Calculations on Ta3MoS8 (Cm, No. 8) with r2SCAN+rVV10 yield a ΔH_f of -1.15 eV per atom. Calculations on CaLa3Ru (Pmmm, No. 47) with DFT (r2SCAN) yield an Im ε_inter at ħω = 3 eV of 11 and an Im ε_inter at ħω = 5 eV of 3.7.